When orthorhombic Mg$_{4}$InSn$_{3}$ (space group Pmmm) is calculated with r2SCAN, the In 5s orbital occupancy per atom is 1.5, the E$_{F}$-referenced center of mass of the occupied In 5s partial DOS is -5.37 eV, the In 5p orbital occupancy per atom is 2.7, the E$_{F}$-referenced center of mass of the occupied In 5p partial DOS is -3.22 eV, the Sn 5s orbital occupancy per atom is 1.7 and the E$_{F}$-referenced center of mass of the occupied Sn 5s partial DOS is -7.20 eV.

We ran r2SCAN on Sr3In2Ga3 (space group Cmcm) and found that its In 5s orbital occupancy per atom is 1.2, its E$_{F}$-referenced center of mass of the occupied In 5s partial DOS is -5.73 eV, its In 5p orbital occupancy per atom is 2.4, its E$_{F}$-referenced center of mass of the occupied In 5p partial DOS is -2.50 eV, its Ga 4s orbital occupancy per atom is 1.3 and its E$_{F}$-referenced center of mass of the occupied Ga 4s partial DOS is -6.04 eV.

We ran r2SCAN on CsZnBP2O8 (space group P-1) and found that its Cs 5p orbital occupancy per atom is 6.0, its normalized first moment of the occupied Cs 5p projected density of states about the VBM is -5.64 eV, its Zn 3d orbital occupancy per atom is 9.9, its normalized first moment of the occupied Zn 3d projected density of states about the VBM is -3.51 eV, its B 2p orbital occupancy per atom is 1.1 and its normalized first moment of the occupied B 2p projected density of states about the VBM is -6.75 eV.

We ran r2SCAN on monoclinic RbEu(SeO$_{4}$)$_{2}$ (space group C2/m) and found that its Rb 4p orbital occupancy per atom is 6.0, its normalized first moment of the occupied Rb 4p projected density of states about the VBM is -7.97 eV, its Eu 5d orbital occupancy per atom is 1.1, its normalized first moment of the occupied Eu 5d projected density of states about the VBM is -3.30 eV, its Eu 4f orbital occupancy per atom is 6.2 and its normalized first moment of the occupied Eu 4f projected density of states about the VBM is -0.79 eV.

When orthorhombic Au$_{3}$Zn$_{13}$ (space group Amm2) is calculated with r2SCAN, the Au 5d orbital occupancy per atom is 9.8, the E$_{F}$-referenced center of mass of the occupied Au 5d partial DOS is -5.46 eV, the Zn 3d orbital occupancy per atom is 10 and the E$_{F}$-referenced center of mass of the occupied Zn 3d partial DOS is -7.98 eV.

We ran r2SCAN+rVV10 on trigonal FrPbBiCl$_{6}$ (space group P312) and found that its Pb 6s orbital occupancy per atom is 2.0, its normalized first moment of the occupied Pb 6s projected density of states about the VBM is -5.56 eV, its Pb 6p orbital occupancy per atom is 1.2, its Bi 6s orbital occupancy per atom is 2.0, its normalized first moment of the occupied Bi 6s projected density of states about the VBM is -8.72 eV and its Bi 6p orbital occupancy per atom is 1.8.

When PdCuZn3 (space group Pnma) is calculated with r2SCAN, the Pd 4d orbital occupancy per atom is 9.6, the E$_{F}$-referenced center of mass of the occupied Pd 4d partial DOS is -3.55 eV, the Cu 3d orbital occupancy per atom is 9.8, the E$_{F}$-referenced center of mass of the occupied Cu 3d partial DOS is -3.29 eV, the Zn 3d orbital occupancy per atom is 10 and the E$_{F}$-referenced center of mass of the occupied Zn 3d partial DOS is -7.74 eV.

We ran r2SCAN on rhombohedral Sr$_{13}$Y$_{6}$F$_{43}$ (space group R3) and found that its Y 4d orbital occupancy per atom is 1.0, its normalized first moment of the occupied Y 4d projected density of states about the VBM is -8.66 eV, its F 2p orbital occupancy per atom is 5.7 and its normalized first moment of the occupied F 2p projected density of states about the VBM is -7.97 eV.

When tetragonal Ca$_{2}$Ni$_{3}$P$_{4}$ (space group P-4m2) is calculated with r2SCAN, the Ni 3d orbital occupancy per atom is 8.9, the E$_{F}$-referenced center of mass of the occupied Ni 3d partial DOS is -2.27 eV, the P 3p orbital occupancy per atom is 4.0 and the E$_{F}$-referenced center of mass of the occupied P 3p partial DOS is -4.15 eV.

When hexagonal Y$_{3}$GaN$_{2}$ (space group P6$_{3}$/mmc) is calculated with r2SCAN, the N 2p orbital occupancy per atom is 4.1 and the E$_{F}$-referenced center of mass of the occupied N 2p partial DOS is -3.37 eV.

We ran r2SCAN on CaNiUS3 (space group No. 63) and found that its Ni 3d orbital occupancy per atom is 8.9, its normalized first moment of the occupied Ni 3d projected density of states about the VBM is -1.67 eV, its U 6d orbital occupancy per atom is 2.6, its U 5f orbital occupancy per atom is 3.0, its normalized first moment of the occupied U 5f projected density of states about the VBM is -0.95 eV and its S 3p orbital occupancy per atom is 4.7.

When orthorhombic TaWB$_{3}$ (space group Cmcm) is calculated with r2SCAN, the Ta 5d orbital occupancy per atom is 4.0, the E$_{F}$-referenced center of mass of the occupied Ta 5d partial DOS is -5.04 eV, the W 5d orbital occupancy per atom is 5.0, the E$_{F}$-referenced center of mass of the occupied W 5d partial DOS is -4.31 eV, the B 2p orbital occupancy per atom is 2.5 and the E$_{F}$-referenced center of mass of the occupied B 2p partial DOS is -6.53 eV.

We ran r2SCAN+rVV10 on monoclinic Cs$_{6}$H$_{3}$IBr$_{2}$ (space group C2/m) and found that its Br 4p orbital occupancy per atom is 5.8 and its normalized first moment of the occupied Br 4p projected density of states about the VBM is -1.97 eV.

When ilmenite-type silver metaantimonate is calculated with r2SCAN, the O 2p orbital occupancy per atom is 5.0 and the normalized first moment of the occupied O 2p projected density of states about the VBM is -3.57 eV.

We ran r2SCAN on orthorhombic MgTi$_{5}$In$_{2}$ (space group Amm2) and found that its Ti 3d orbital occupancy per atom is 2.9, its E$_{F}$-referenced center of mass of the occupied Ti 3d partial DOS is -1.36 eV, its In 5s orbital occupancy per atom is 1.3, its E$_{F}$-referenced center of mass of the occupied In 5s partial DOS is -6.18 eV, its In 5p orbital occupancy per atom is 3.0 and its E$_{F}$-referenced center of mass of the occupied In 5p partial DOS is -2.35 eV.

When C11H10N2O (space group Cc) is calculated with r2SCAN+rVV10, the N 2p orbital occupancy per atom is 3.4 and the normalized first moment of the occupied N 2p projected density of states about the VBM is -4.29 eV.